Calculated properties

Within r2SCAN meta-GGA, Nb2SrBa3O9 [P-3m1] (+3% axial strain in the [11-20] direction) is found to have an a of 5.980 angstrom, a unit-cell parameter c of 7.526 angstrom, a mass density of 5.809 g/cm³, a mean nearest-neighbor separation of 2.171 angstrom, a shortest center-to-vertex distance in the Sr coordination polyhedron of 2.374 angstrom and a maximum first-shell Sr–neighbour separation r_max of 2.407 angstrom.
Y5P [C2/m] was studied in DFT (PBEsol), where its a equals 6.392 angstrom, its unit cell dimension b equals 3.687 angstrom, its unit-cell parameter c equals 15.06 angstrom, its mass density equals 4.494 g/cm³, its mean nearest-neighbor separation equals 3.105 angstrom and its mean nearest-neighbour (NN) distance of phosphorus for a coordination number of 6 equals 2.691 angstrom.
Within r2SCAN meta-GGA, Al3PtRu2 [Cmmm] is found to have an a of 4.187 angstrom, a unit cell dimension b of 12.60 angstrom, a unit-cell parameter c of 3.064 angstrom, a mass density of 9.822 g/cm³, a mean nearest-neighbor separation of 2.569 angstrom and a shortest center-to-vertex distance in the Al coordination polyhedron of 2.557 angstrom.
Within r2SCAN meta-GGA, NiRu5 [P-6m2] (+3.6% axial strain in the [1-100] direction) is found to have an a of 2.756 angstrom, a unit-cell parameter c of 12.45 angstrom, a mass density of 11.71 g/cm³, a mean nearest-neighbor separation of 2.584 angstrom, a shortest center-to-vertex distance in the Ru coordination polyhedron of 2.553 angstrom and a maximum first-shell Ru–neighbour separation r_max of 2.756 angstrom.
Within HSE06+D3, gamma′-GaSe [R-3m] (3 GPa) is found to have an a of 3.709 angstrom, a unit-cell parameter c of 23.11 angstrom, a mass density of 5.382 g/cm³, a mean nearest-neighbor separation of 2.423 angstrom, a shortest center-to-vertex distance in the Ga coordination polyhedron of 2.413 angstrom and a maximum first-shell Ga–neighbour separation r_max of 2.434 angstrom. When GaSe (hexagonal) at ambient pressure is measured, the density is 5.03 g/cm³ (300 K).
Within r2SCAN meta-GGA, GaZnRh4Sc2 [P4/mmm] is found to have an a of 4.374 angstrom, a unit-cell parameter c of 6.182 angstrom, a mass density of 8.938 g/cm³ and a mean nearest-neighbor separation of 2.674 angstrom.
Al4GaN5 [Immm] was studied in r2SCAN meta-GGA, where its a equals 2.882 angstrom, its unit cell dimension b equals 4.076 angstrom, its unit-cell parameter c equals 14.42 angstrom, its mass density equals 4.856 g/cm³, its mean nearest-neighbor separation equals 2.021 angstrom and its shortest center-to-vertex distance in the Ga coordination polyhedron equals 2.038 angstrom.
SnAg2SSe2 [Cmc2_1] was studied in r2SCAN meta-GGA, where its a equals 12.66 angstrom, its unit cell dimension b equals 7.353 angstrom, its unit-cell parameter c equals 6.855 angstrom, its mass density equals 5.457 g/cm³ and its mean nearest-neighbor separation equals 2.520 angstrom.